First-principles data

- Al$_3$Ru$_4$Ti in I4/mmm: r2SCAN mean Bader basin volume (Ti) 8.7 Å³, mean Bader basin volume (Ru) 21.0 Å³, mean Bader basin volume (Al) 5.3 Å³